Computed values

Within r2SCAN, the (100) surface of Zr4NbTe4 in I4/m (ending in Te over Zr) is found to have a tensile surface stress averaged over directions of -0.3 N/m.
A vacant hydrogen site (Va_H) in RbZnH2Se2O6Cl in P2/c, #13 was studied in r²SCAN with HSE06 band edges (remark: further charges may be stable), where its unpaired electrons (charge 0) equals 1 and its unpaired electrons (charge -1) equals 0.00.
Within HSE06, a (0 1 1) slab of GaAgSeS in I2_12_12_1, #24 (top layer Ag, then Se, from the bulk band edges) is found to have an ionization energy of 6.00 eV.
Re2O13S2 in Pbcm, #57 was studied in r²SCAN+rVV10, where its exfoliation energy equals 19.9 meV/Å², its exfoliation energy equals 35 meV/atom, its layer ionisation energy equals 8.81 eV and its layer electron affinity equals 6.18 eV.
A (0 0 1) slab of Rh2BaSi9 in C2/c, #15 (top layer Si, then 2 Si, from the bulk band edges) was studied in HSE06, where its electron affinity equals 4.26 eV.
Nb8PtS20 in C2/m, #12 was studied in r²SCAN+rVV10, where its magnetic moment equals 0.00 μB per atom.
Within r²SCAN with HSE06 band edges, a lithium substitutional on calcium (Li_Ca) in V2Ca2O7 in C2/m, #12 is found to have a unpaired electrons (charge 0) of 1 and a unpaired electrons (charge -1) of 0.00.
A fluorine substitutional on sulfur (F_S) in cubic In2ZnS4 in Fd-3m, #227 was studied in r²SCAN with HSE06 band edges, where its transition level above valence band (+1/0) equals 2.35 eV and its transition level below conduction band (+1/0) equals 0.01 eV.